HfZrAg2 (space group P4mm), (110)-oriented surface, 7.3 Å slab by WC (remark: doubtful: it includes the strain energy of another functional's geometry) => specific surface energy 1.88 J/m²